HSE06 hybrid DFT run on MgHg2Se3 [Imm2], Li dopant on a Mg site (Li(Mg)) finished: (0/-1) thermodynamic transition level above the valence band edge = 0.03 eV, (0/-1) thermodynamic transition level below the conduction band edge = 0.94 eV